First-principles data

Q: What does mTASK give for LaHf₂Ir₂(100) surface (I4/mmm) (film thickness 4.5 Å)?
A: The DOS near E_F (about ±0.2 eV) is 1.002 states/eV per atom.

Q: What does HSE give for Mg₄AgGa₅(110) surface (P4/mmm) (film thickness 8.4 Å)?
A: The DOS near E_F (about ±0.2 eV) is 0.336 states/eV per atom.

Task: estimate the GGA-PBEsol result for the (110) surface of Ti4CuGa5 (P4/m) (13.1 Å film).
Answer: DOS near E_F (about ±0.2 eV) 0.806 states/eV per atom

Q: What does HISS give for the (11-20) surface of LaAu2AgAl2 (P-3m1) (11.0 Å film)?
A: The DOS near E_F (about ±0.2 eV) is 0.391 states/eV per atom.

Task: estimate the DFT-LDA result for Bi₅Se₈(001) surface (F4̄3m) (film thickness 17.9 Å).
Answer: DOS near E_F (about ±0.2 eV) 0.428 states/eV per atom

Q: What does DFT-LDA give for a (112̄0) slab of titanium digermanide (TiGe₂) (P6₂22) (film thickness 10.6 Å)?
A: The DOS near E_F (about ±0.2 eV) is 0.635 states/eV per atom.

Q: What does r²SCAN give for ScZr₃Cu₄(110) surface (P4/mmm) (film thickness 9.1 Å)?
A: The DOS near E_F (about ±0.2 eV) is 0.978 states/eV per atom.

Task: estimate the r²SCAN result for Au₄Zn (R3̄m).
Answer: DOS near E_F (about ±0.2 eV) 0.279 states/eV per atom